Ac₂BeO₄ (P2₁/c, No. 14) by HSE06 → computed band gap 5.6 eV
La3InHf5Se3S10 (Fmm2) by r2SCAN → computed band gap 0.0 eV
YPt₄Au₄ (I4/mmm, No. 139) by r2SCAN → computed band gap 0.0 eV
AlTe (P-6m2, No. 187) by HSE06+D3 → computed band gap 1.2 eV
Tl2SrO2 (P63/mmc) by HSE06 → computed band gap 2.3 eV
HgF2 (P63mc) by HSE06 → computed band gap 2.5 eV
CsDyS2 (P63/mmc) by HSE06 (remark: 4f levels left out) → computed band gap 3.1 eV
NbCl₄ (I4/mmm, No. 139) by HSE06 → computed band gap 1.4 eV